Computed values

crystal; symmetry; theory; remark; result
two-layer pseudowollastonite (calcium metasilicate); -; r2SCANh; without LO-TO splitting; highest phonon wavenumber at q = 0 (without LO–TO splitting) 1186 cm⁻¹
monoclinic Mg2TeO5(100) surface; C2/c, monoclinic; r2SCAN; -; VBM depth below vacuum 6.96 eV
orthorhombic Ga2Ag4La(130) surface; Cmmm, orthorhombic; PBEsol; -; work function Φ 3.98 eV
BeSiBiP; Cc; r2SCAN; -; total magnetic moment per atom 0.00 μB/atom
In2Sn5Bi2; C2/m; r2SCAN+rVV10; -; total magnetic moment per atom 0.00 μB/atom
Cu6TaNbS8; P-4m2; r2SCAN; -; K_0 43 GPa
cubic PtSbTe; P213, cubic; G0W0@r2SCAN; -; "inelastic lifetime τ of 2 eV electrons in the G0W0 approximation 6.4 fs; electron inelastic mean free path λ at 2 eV in the G0W0 approximation 2.2 nm; electron inelastic mean free path λ at 5 eV in the G0W0 approximation 1.4 nm; inelastic lifetime τ of 2 eV holes in the G0W0 approximation 12.8 fs; inelastic mean free path (IMFP) of 2 eV holes from G₀W₀ 3.8 nm"
InSbS2; R-3m; r2SCAN+rVV10, for the best-conducting or the mean polarisation; -; threshold energy for interband transitions to give ε″ = 1 (most conductive or averaged polarisation) 1.13 eV
grossite calcium dialuminate(100) surface; -; r2SCAN; -; γ_surf 0.93 J/m2
MgZrO3; R3c; r2SCAN; -; theoretical band gap 5.31 eV
monoclinic Sn2Li2S3; C2/m, monoclinic; HSE06; -; theoretical band gap 0.71 eV
hexagonal Bi3CuNd5; P63/mcm, hexagonal; r2SCAN, for the best-conducting or the mean polarisation; above a zero of ε1 at 1.36 eV that is too damped to count; first plasmon energy E_p (best-conducting or mean polarisation) 13.59 eV
monoclinic Sc2CaTe4; P2/m, monoclinic; HSE06; -; theoretical band gap 0.91 eV
Ba4ZrNb9O18; I4/mmm; r2SCAN; -; K_0 191 GPa
monoclinic lanthanum oxyorthosilicate; C2/c, monoclinic; r2SCAN+rVV10; -; "density 5.29 g/cm3; energy relative to the most stable decomposition products 30 meV atom⁻¹; cohesive energy E_c 7.06 eV/atom"
tetragonal TcNbZr; I4mm, tetragonal; phonons alone in r2SCAN, at 300 K; -; "electron MFP at 300 K (r²SCAN, incl. SOC correction if any) 9.0 nm; electron-phonon resistivity ρ_e-ph at T = 300 K 11.58 μΩ-cm"